PBEsol gives La2Sb (P4/nmm) a calculated bandgap energy of 0.00 eV. When La2Sb (I4/mmm) is measured, the band gap is 0 eV (a metal, no gap).